DFT results

Task: estimate the DFT (r2SCAN) result for LaZnAl2 [Pnma].
Answer: imaginary part of the dielectric constant due to interband transitions at 0.5 eV 50, imaginary part of the dielectric constant due to interband transitions at 0.75 eV 29, imaginary part of the dielectric constant due to interband transitions at 1 eV 21, imaginary part of the dielectric constant due to interband transitions at 1.25 eV 22, imaginary part of the dielectric constant due to interband transitions at 1.5 eV 22 and imaginary part of the dielectric constant due to interband transitions at 2 eV 23

Q: What does DFT (r2SCAN) give for Zr2Cu4As5 [I4/mmm]?
A: The imaginary part of the dielectric constant due to interband transitions at 3 eV is 13 and the imaginary part of the dielectric constant due to interband transitions at 5 eV is 11.

Q: What does DFT (r2SCAN) give for Ga3PdSr4 [Pmm2, no. 25]?
A: The imaginary part of the dielectric constant due to interband transitions at 3 eV is 6.5 and the imaginary part of the dielectric constant due to interband transitions at 5 eV is 4.0.

Q: What does DFT (r2SCAN) give for ZnPtRh [Pm, no. 6]?
A: The imaginary part of the dielectric constant due to interband transitions at 3 eV is 12 and the imaginary part of the dielectric constant due to interband transitions at 5 eV is 5.7.

Q: What does DFT (r2SCAN) give for Sn2ZnPdCa [I-4m2, no. 119]?
A: The imaginary part of the dielectric constant due to interband transitions at 0.5 eV is 27, the imaginary part of the dielectric constant due to interband transitions at 0.75 eV is 24, the imaginary part of the dielectric constant due to interband transitions at 1 eV is 19, the imaginary part of the dielectric constant due to interband transitions at 1.25 eV is 12, the imaginary part of the dielectric constant due to interband transitions at 1.5 eV is 11 and the imaginary part of the dielectric constant due to interband transitions at 2 eV is 13.

Q: What does DFT (r2SCAN) give for SrPa4O10 [I4/mmm]?
A: The imaginary part of the dielectric constant due to interband transitions at 0.5 eV is 25, the imaginary part of the dielectric constant due to interband transitions at 0.75 eV is 7.9, the imaginary part of the dielectric constant due to interband transitions at 1 eV is 3.5, the imaginary part of the dielectric constant due to interband transitions at 1.25 eV is 2.5, the imaginary part of the dielectric constant due to interband transitions at 1.5 eV is 0.88 and the imaginary part of the dielectric constant due to interband transitions at 2 eV is 0.51.

Task: estimate the r2SCAN+rVV10 result for Bi4AgRh3Ba2 [P-4m2, no. 115].
Answer: imaginary part of the dielectric constant due to interband transitions at 0.5 eV 56, imaginary part of the dielectric constant due to interband transitions at 0.75 eV 42, imaginary part of the dielectric constant due to interband transitions at 1 eV 25, imaginary part of the dielectric constant due to interband transitions at 1.25 eV 22, imaginary part of the dielectric constant due to interband transitions at 1.5 eV 14 and imaginary part of the dielectric constant due to interband transitions at 2 eV 8.6

Task: estimate the DFT (r2SCAN) result for Al3Ga2 [R-3m, no. 166].
Answer: imaginary part of the dielectric constant due to interband transitions at 3 eV 5.1 and imaginary part of the dielectric constant due to interband transitions at 5 eV 1.1

Q: What does DFT (r2SCAN) give for Zn9Ir2Ca3 [Immm, no. 71]?
A: The imaginary part of the dielectric constant due to interband transitions at 0.5 eV is 105, the imaginary part of the dielectric constant due to interband transitions at 0.75 eV is 66, the imaginary part of the dielectric constant due to interband transitions at 1 eV is 45, the imaginary part of the dielectric constant due to interband transitions at 1.25 eV is 30, the imaginary part of the dielectric constant due to interband transitions at 1.5 eV is 19 and the imaginary part of the dielectric constant due to interband transitions at 2 eV is 15.

Task: estimate the DFT (r2SCAN) result for Ag6Y5Sr [Cmmm, no. 65].
Answer: imaginary part of the dielectric constant due to interband transitions at 3 eV 5.8 and imaginary part of the dielectric constant due to interband transitions at 5 eV 5.1

Task: estimate the DFT (r2SCAN) result for AgBaO2 [Cmcm, no. 63].
Answer: imaginary part of the dielectric constant due to interband transitions at 3 eV 2.6 and imaginary part of the dielectric constant due to interband transitions at 5 eV 2.9

Q: What does r2SCAN+rVV10 give for Nd5Sb3 [P63/mcm, no. 193]?
A: The imaginary part of the dielectric constant due to interband transitions at 0.5 eV is 29, the imaginary part of the dielectric constant due to interband transitions at 0.75 eV is 13, the imaginary part of the dielectric constant due to interband transitions at 1 eV is 12, the imaginary part of the dielectric constant due to interband transitions at 1.25 eV is 15, the imaginary part of the dielectric constant due to interband transitions at 1.5 eV is 16 and the imaginary part of the dielectric constant due to interband transitions at 2 eV is 11.

Q: What does DFT (r2SCAN) give for Sn4AlPt2 [R-3m, no. 166]?
A: The imaginary part of the dielectric constant due to interband transitions at 0.5 eV is 36, the imaginary part of the dielectric constant due to interband transitions at 0.75 eV is 44, the imaginary part of the dielectric constant due to interband transitions at 1 eV is 59, the imaginary part of the dielectric constant due to interband transitions at 1.25 eV is 43, the imaginary part of the dielectric constant due to interband transitions at 1.5 eV is 30 and the imaginary part of the dielectric constant due to interband transitions at 2 eV is 32.

Task: estimate the DFT (r2SCAN) result for Y6BSe3S2 [C2/m].
Answer: imaginary part of the dielectric constant due to interband transitions at 0.5 eV 11, imaginary part of the dielectric constant due to interband transitions at 0.75 eV 6.1, imaginary part of the dielectric constant due to interband transitions at 1 eV 6.3, imaginary part of the dielectric constant due to interband transitions at 1.25 eV 5.8, imaginary part of the dielectric constant due to interband transitions at 1.5 eV 5.5 and imaginary part of the dielectric constant due to interband transitions at 2 eV 5.6

Task: estimate the DFT (r2SCAN) result for PdNi3Hf4 [Pmm2, no. 25].
Answer: imaginary part of the dielectric constant due to interband transitions at 0.5 eV 61, imaginary part of the dielectric constant due to interband transitions at 0.75 eV 58, imaginary part of the dielectric constant due to interband transitions at 1 eV 47, imaginary part of the dielectric constant due to interband transitions at 1.25 eV 33, imaginary part of the dielectric constant due to interband transitions at 1.5 eV 27 and imaginary part of the dielectric constant due to interband transitions at 2 eV 18

Task: estimate the r2SCAN+rVV10 result for SnHf4Te5 [C2/m, no. 12].
Answer: imaginary part of the dielectric constant due to interband transitions at 0.5 eV 12, imaginary part of the dielectric constant due to interband transitions at 0.75 eV 9.4, imaginary part of the dielectric constant due to interband transitions at 1 eV 11, imaginary part of the dielectric constant due to interband transitions at 1.25 eV 16, imaginary part of the dielectric constant due to interband transitions at 1.5 eV 14 and imaginary part of the dielectric constant due to interband transitions at 2 eV 12